Calculated properties

With RPBE on r2SCAN geometries, we obtain for solute Sb atoms in W (tungsten) (Pm-3n) (remark: the same calculation in r2SCAN missed its lab check on differences between solutes) an equilibrium vacancy-mechanism diffusion activation energy Q, measured from its lowest-energy site of 5.80 eV.
Calculations on dissolved Ta in Hf (P63/mmc) with PBEsol on r2SCAN geometries (remark: the same calculation in r2SCAN missed its lab check on differences between solutes) yield an equilibrium vacancy-mechanism diffusion activation energy Q, measured from its lowest-energy site of 3.27 eV.